First-principles data

* Ba5Pb3 [I4/mcm, No. 140]: DFT-r2SCAN reflectivity (450 nm) 43 %, reflectivity (550 nm) 45 %, reflectivity (633 nm) 49 %, reflectivity (650 nm) 48 %
* Rb2Rh3S4 [Fmmm]: DFT-HSE06 largest sphere-integrated Rh moment magnitude 0.73 Bohr magnetons, largest sphere-integrated S moment magnitude 0.12 Bohr magnetons
* Tl2HgBr2Cl2 [C2/m]: DFT-HSE06 theoretical VBM–CBM gap 2.53 eV
* AmOBr (americium oxybromide) [P4/nmm, No. 129]: DFT-r2SCAN shear elastic modulus 22.4 GPa, modulus of elasticity 53.8 GPa, lateral contraction ratio ν 0.20, ρ 8.56 g/cm3, B 15.8 GPa, universal anisotropy index A^U 5.5
* MgZrAu4 [Cmmm, No. 65]: DFT-r2SCAN Zr 4d contribution to N(EF) in states per eV per Zr atom 0.86, Au 5d contribution to N(EF) in states per eV per Au atom 0.049
* Y6RhS5 [C2/m]: DFT-r2SCAN optical absorption per unit volume of a small spherical particle in water between 400 and 700 nm 26 μm²/μm³, optical absorption per unit volume of a small spherical particle in water between 700 and 1350 nm 8.7 μm²/μm³
* Zr6MoAu [I4/mmm, No. 139]: DFT-r2SCAN per-atom electron population of the occupied Zr(4d) states 3.1, occupied Zr 4d band centre relative to EF -1.36 eV, per-atom electron population of the occupied Mo(4d) states 5.5, occupied Mo 4d band centre relative to EF -1.37 eV, per-atom electron population of the occupied Au(5d) states 9.5, occupied Au 5d band centre relative to EF -5.42 eV
* CsPaS3 [Pm-3m, No. 221]: r2SCAN+rVV10 heat of formation -1.85 eV per atom